DFT results

Task: estimate the PBE linear response result for antiperovskite Co$_{3}$PdN (transition: Curie).
Answer: Curie-Weiss temperature by linear response 1103 K

Q: What does PBE linear response give for MnNiAs2 [P-3m1] (transition: Néel)?
A: The Curie-Weiss temperature by linear response is 288 K, the magnon bandwidth by linear response is 157 meV and the magnon speed by linear response is 25.8 km/s.

Task: estimate the PBE linear response result for Rh$_{2}$FeAl [Fm$\bar{3}$m] (transition: Curie).
Answer: Curie-Weiss temperature by linear response 685 K and magnon bandwidth by linear response 103 meV